Computed values

(0001) face of β-Si₃N₄ bearing 6.0 NH₂ and 6.0 NH per 100 Å², reaction N-SiH2I* + NH2 → N-SiH2(NH2)* + I (ligand's substitution by a radical; following N-H* + SiH2I2 → N-SiH2I* + HI; the grafted Si is bonded to one NH of the surface), in-plane supercell area of 1.50 nm²
functional: HSE06-D3(BJ)//r2SCAN+rVV10 with a CCSD(T) cluster correction
remark: not checked against measurements; the products apart lie too high, without the free I atom's spin-orbit coupling
reaction energy (from the separated reactants to the separated products): -1.01 eV

the reaction SiCl3OH* → SiCl3* + OH* on Si-terminated tetragonal WSi2(112) precovered with 12.9 O per nm², 1.24 nm² cell
functional: RPBE//rev-vdW-DF2
remark: not checked against measurements; the surface itself rearranges; it may split as it lands; the layer rearranges into a higher form than its reference, and a lower one may exist; may include a further rebuilding of the surface
reaction energy (each species adsorbed separately): 0.07 eV

surface reaction ZrHBr₃* → ZrBr₃* + H* on aluminum-terminated D023-ZrAl₃(110)
functional: r2SCAN+rVV10//rev-vdW-DF2
remark: this method puts whole depositions too far uphill
reaction energy (each species adsorbed separately): 0.59 eV

bond scission of adsorbed Rh(CH₂CHCH₂)₃ that gives Rh(CH₂CHCH₂)₂(CH₂CHCH)* and H* on rhodium (100)
functional: RPBE//rev-vdW-DF2
remark: this method puts whole depositions too far uphill; a bond is so stretched that an adsorbate may be little more than its pieces
reaction energy (each species adsorbed separately): -0.33 eV

reaction HfCpNCl2* → HfCpNCl* + Cl* on Hf/N-terminated HfN(100)
functional: RPBE//rev-vdW-DF2
remark: this method puts whole depositions too far uphill
reaction energy (each species adsorbed separately): -0.48 eV

amorphous TiO2, reaction Ti-O + H2S → Ti-SH + H-O of one molecule with one Ti-O bond, at one 2.17 Å bond picked as typical, with the attacked Ti bonded to 6 O, and the leaving O to 3 Ti at angles of 102° and 112° to the bond
functional: r2SCAN on r2SCAN+rVV10 geometries
remark: the same calculation in r2SCAN+rVV10 missed its lab check on reaction energies; a learned potential made the glass; other bonds change too; the search is unsure in glasses with a metal; the attacked bond doesn't fully break; includes a lasting rearrangement of the glass
reaction energy (from the free gas and the empty glass, negative if favourable): 2.46 eV

cyclo[CCH(O)CH₂CH₂CCHCH₂CH₂]* + * → cyclo[CCCH₂CH₂CCH(O)CH₂CH₂]* + H* over Ir(100)
functional: RPBE//rev-vdW-DF2
remark: not checked against measurements
reaction energy (each species adsorbed separately): -0.46 eV

surface reaction SiBrCH₃(a) → SiCH₃(a) + Br(a) on the Si termination of HfSi(210) (unit cell axes b < c < a)
functional: rev-vdW-DF2
remark: not checked against measurements
reaction energy (each species adsorbed separately): 0.14 eV

reaction Mo((CH3)3CN)2(CH3NCH2)(N(CH3)2)* → Mo((CH3)3CN)2(N(CH3)2)* + CH3NCH2* on Mo/Si-terminated tetragonal MoSi2(110)
functional: RPBE//rev-vdW-DF2
remark: this method puts whole depositions too far uphill
reaction energy (each species adsorbed separately): -1.66 eV

cyclo[CH(SiI₃)CHCHCHCH]* → (Cp)* + SiI₃* on the Ni/Si-terminated NiSi(010) surface (axes b < a < c)
functional: RPBE//rev-vdW-DF2
remark: not checked against measurements; an adsorbate has partly split
reaction energy (each species adsorbed separately): -0.59 eV

amorphous TiSi2O6, reaction Ti-O + NH3 → Ti-NH2 + H-O of one molecule with one Ti-O bond, at one 1.93 Å bond picked as typical, with the attacked Ti bonded to 5 O, and the leaving O to 3 Ti at angles of 92° and 128° to the bond
functional: r2SCAN+rVV10
remark: this method missed its lab check on reaction energies; a learned potential made the glass; other bonds change too; the search is unsure in glasses with a metal
reaction energy (from the free gas and the empty glass, negative if favourable): 0.28 eV

Al(CH₃)₂ClI* → Al(CH₃)₂I* + Cl* step on a θ-CuAl₂(101) slab with mixed Al/Cu termination
functional: RPBE//rev-vdW-DF2
remark: this method puts whole depositions too far uphill; an adsorbate has partly split
reaction energy (each species adsorbed separately): -0.09 eV

La₂Hf₂O₇ in non-crystalline form, reaction La-O + HCl → La-Cl + H-O of one molecule with one La-O bond, one 2.41 Å La–O bond picked for a low transition state and a low product, attacked La bonded to 6 O, leaving O bonded to 1 Hf and 2 La at 86° and 117° to the bond
functional: r2SCAN+rVV10
remark: this method missed its lab check on reaction energies; a learned potential made the glass; other bonds change too; the search is unsure in glasses with a metal; the molecule falls apart with no barrier; the attacked bond doesn't fully break; the energy may include a settling of the glass
reaction energy (from the free gas and the empty glass, negative if favourable): -2.39 eV

the reaction Al(C2H5)(EtCp)* → Al(EtCp)* + C2H5* on Al/Ru-terminated RuAl(110)
functional: RPBE//rev-vdW-DF2
remark: this method puts whole depositions too far uphill; an adsorbate's ring lies on the surface, and has nearly left its metal
reaction energy (each species adsorbed separately): -0.27 eV

Si(100)-(2×1), with one H on each dimer atom, etch step (*Si)SiI3 → *SiI + SiI2(g) (SiI2 leaving; once the site has reacted with 2 HI), 1.18 nm² cell
functional: rev-vdW-DF2//r2SCAN+rVV10
remark: r2SCAN+rVV10 missed its lab check on desorption; may include the relief of strain in an etched pit
reaction energy (to the separated products): 1.37 eV
desorption energy of the gaseous product: 0.67 eV

acac dissociation from adsorbed Al(acac)(CH₃) to Al(CH₃)* + acac* on Pt(111), acac: acetylacetonate
functional: rev-vdW-DF2
remark: this method puts whole depositions too far uphill
reaction energy (each species adsorbed separately): 1.23 eV

clean GaSb(110), etch step *Ga + *SbH2 + HF(g) → *Ga-F + SbH3(g) (HF turning SbH2 into SbH3; once the site has reacted with 2 HF), surface area of 1.58 nm² per cell
functional: RPBE//r2SCAN+rVV10
remark: not checked against measurements; other bonds change too; the reference surface relaxed to a lower form
reaction energy (from the separated reactants to the separated products, at the best site found): -0.07 eV

hydroxylated hexagonal La₂O₃(0001) (10.0 OH nm⁻²), reaction OH* + AcOH → OAc* + H2O (surface group's replacement), A = 1.20 nm² per surface cell
functional: RPBE//r2SCAN+rVV10
remark: not checked against measurements
reaction energy (from the separated reactants to the separated products, at the best site found): -0.45 eV

GaF3(01-12) at its fivefold site, ligand transfer F* + SOCl2 → Cl* + SOFCl, which hands Cl to a top Ga atom (originally bonded to 5 F), 2.01 nm² cell
functional: ωB97M-V//r2SCAN+rVV10
remark: not checked against measurements; the ligand ends on another atom
reaction energy (from the most strongly bound state found to the separated products): 1.36 eV

reaction tmm* → CH2CCH2* + CH2* on Al-terminated NiAl(100), tmm: trimethylenemethane
functional: RPBE//rev-vdW-DF2
remark: not checked against measurements
reaction energy (each species adsorbed separately): 0.20 eV

cleavage of adsorbed SiFI₃ into adsorbed SiI₃ and one F adatom on the Si-terminated (021) face of TiSi₂ in the C49 structure (lattice constants ordered a < c < b)
functional: r2SCAN+rVV10//rev-vdW-DF2
remark: not checked against measurements; the surface itself rearranges; an adsorbate has partly split
reaction energy (each species adsorbed separately): -1.12 eV

fluorinated m-HfO₂(-111) with 18.3 F/nm², ligand transfer F* + CF3COOH → CF3COO* + HF, which hands CF3COO to a top Hf atom (originally bonded to 5 F and 3 O), surface area of 1.31 nm² per cell
functional: r2SCAN+rVV10
remark: not checked against measurements; the ligand ends on another atom; the starting site has a lower form; the surface is metastable, as it has a lower form
reaction energy (from the separated reactants to the separated products): -0.37 eV

Ta₃N₅ in non-crystalline form, reaction Ta-N + HBr → Ta-Br + H-N of one molecule with one Ta-N bond, breaking one 2.06 Å bond, chosen for its low saddle-point energy, between an attacked Ta with 6 N ligands and a leaving N linking 3 Ta at 103° and 119° to the bond
functional: rev-vdW-DF2 on r2SCAN+rVV10 geometries
remark: the same calculation in r2SCAN+rVV10 missed its lab check on reaction energies; a learned potential made the glass; other bonds change too; the search is unsure in glasses with a metal; the molecule falls apart with no barrier; the attacked bond doesn't fully break
reaction energy (from the free gas and the empty glass, negative if favourable): -0.03 eV

hydroxylated wurtzite ZnO(0001) with 5.6×10¹⁴ cm⁻² bridging OH groups, reaction O-H* + Hf(NMe2)4 → O-Hf(NMe2)3* + HNMe2 (first ligand exchange), A = 1.08 nm² per surface cell
functional: r2SCAN+rVV10
remark: not checked against measurements; the polar slab has an unscreened field
reaction energy (from the separated reactants to the separated products, at the best site found): -3.19 eV